DFT results

[HSE06@PBE] BaCaZr2O6 [P4/mmm], on the lattice of BaSrZr2O6: calculated Eg^dir = 5.477 eV
[rev-vdW-DF2] GeBi2Sb2Te7 [P3m1], +1.5% biaxial strain in the (0001) plane: E_strain = 2.894 meV atom⁻¹, half-trace of the in-plane stress tensor (compression negative) = 0.957 GPa
[RPBE] NiAgCu [P3m1]: electronic DOS in a window of about ±0.2 eV centered on the Fermi energy = 0.626 states/eV per atom, spin polarisation near the Fermi level = -22.54 %, largest atomic spin magnetic moment = 0.212 μB
[AM05] GeSi3C6 [Cm], +2% biaxial strain in the (001) plane, other dimensions held: calculated Eg = 0.0 eV